DFT results

Si(100)-(2×1), with one F on each dimer atom, etch step (*Si)2(*SiF)SiF + H2O(g) + H2O(g) → (*Si)2(*SiF)Si(OH) + HF(g) + H2O(g) (H2O replacing F, with a second H2O as the proton's relay), 1.18 nm² cell by r²SCAN+rVV10 => dipole moment change Δμ$_z$ per cell (z pointing out of the surface, after minus before the step, any volatile product removed) 0.24 e Å